Simulation summary

Q: What does rev-vdW-DF2 give for Al(C₂H₅)Cl on Al-terminated NiAl(100)?
A: The shortest adsorbate-surface Al-Al bond length is 2.60 Å, the minimum adsorbate–surface Cl–Al distance is 2.32 Å, the intra-adsorbate Al–C bond length is 1.98 Å, the intra-adsorbate C–H bond length is 1.10 Å, the C–C bond length in the adsorbate is 1.54 Å and the intra-adsorbate Al–Cl bond length is 2.42 Å.

Q: What does rev-vdW-DF2 give for Al(C₂H₅)₂Cl on Al-terminated Ni₂Al₃(101̄1)?
A: The shortest adsorbate-surface Al-Al bond length is 2.62 Å, the minimum adsorbate–surface Cl–Al distance is 2.34 Å, the intra-adsorbate Al–C bond length is 1.99 Å, the longest C-C bond length in the adsorbate is 1.54 Å and the intra-adsorbate Al–Cl bond length is 2.42 Å.

Task: estimate the rev-vdW-DF2 result for AlH(CH₃)₂ coadsorbed with a pre-existing acetylacetonate adlayer (2.5 acac per nm²) on an Al/Sc-terminated Al₃Sc(111) slab (2.03 nm² cell, acac: acetylacetonate).
Answer: shortest adsorbate-surface Al-Al bond length 2.84 Å, minimum adsorbate–surface Al–Sc distance 2.95 Å, minimum adsorbate–surface H–Sc distance 2.00 Å, d_max(Al-C) within the adsorbate 2.01 Å and intra-adsorbate Al–H bond length 1.69 Å

Task: estimate the rev-vdW-DF2 result for AlH(CH3)2 adsorbed on Al-terminated θ-CuAl2(001) precovered with 2.2 Me-amd per nm² (1.83 nm² cell, Me-amd: N,N'-dimethylacetamidinate) (remark: the layer has a lower arrangement that the search missed).
Answer: shortest adsorbate-surface Al-Al bond length 2.78 Å, minimum adsorbate–surface H–Al distance 1.78 Å, intra-adsorbate Al–C bond length 2.00 Å and intra-adsorbate Al–H bond length 1.74 Å

Q: What does rev-vdW-DF2 give for AlH2(MeCp) adsorbed on Al-terminated D023-ZrAl3(110)?
A: The shortest adsorbate-surface Al-Al bond length is 2.63 Å, the minimum adsorbate–surface Al–Zr distance is 2.78 Å, the minimum adsorbate–surface H–Al distance is 1.77 Å, the longest C-C bond length in the adsorbate is 1.49 Å, the intra-adsorbate Al–C bond length is 2.08 Å and the intra-adsorbate Al–H bond length is 1.80 Å.